DFT results

compound	symmetry	method	result
La5PdAg4	#123	DFT (r2SCAN)	occupation n_4d per Ag atom 9.7; mean energy of the filled silver 4d states measured from the Fermi level -5.07 eV
YAgOS	#166	hybrid DFT (HSE06)	computed electronic band gap 2.1 eV
Ag2GaAlO4	P-3m1	DFT (r2SCAN)	electron band mass 0.43 m₀
Zr8NS2	#12	DFT (r2SCAN)	volume-specific absorption cross-section σ_abs/V of a small sphere in H₂O (400–700 nm) 14 μm²/μm³; volume-specific absorption cross-section σ_abs/V of a small sphere in H₂O (700–1350 nm) 5.0 μm²/μm³
Rh3Se8	#148	DFT (r2SCAN)	average interband contribution to Im(ε) in the 800–2500 nm range 6.3
YPtSi2	#71	DFT (r2SCAN)	mean Bader basin volume V_Bader of Y 14.8 Å^3; mean Bader basin volume V_Bader of Pt 24.4 Å^3; mean Bader basin volume V_Bader of Si 16.4 Å^3
V6CrSi	#38	DFT (r2SCAN)	L* value 79; colour parameter a* 2; colour coordinate b* 2; colour coordinate C* (CIELAB) 3
ordered Rb0.5Li0.5PbBr3	#146	r2SCAN+rVV10	ΔE(VB1–VB2) 0.81 eV